Calculated properties

- AuCuAl2 (P2/m): PBEsol ⟨dNN⟩ (Au site, 12-fold coordination) 2.774 Å